Calculated properties

Q: What does rev-vdW-DF2 give for SiHF2 on Mo(110)?
A: The d(Si_ads–Mo_surf), shortest is 2.51 angstrom, the d(H_ads–Mo_surf), shortest is 1.87 angstrom, the d(F_ads–Mo_surf), shortest is 2.52 angstrom, the d_max(F-Si) within the adsorbate is 1.67 angstrom and the d(Si–H) in the adsorbate is 1.68 angstrom.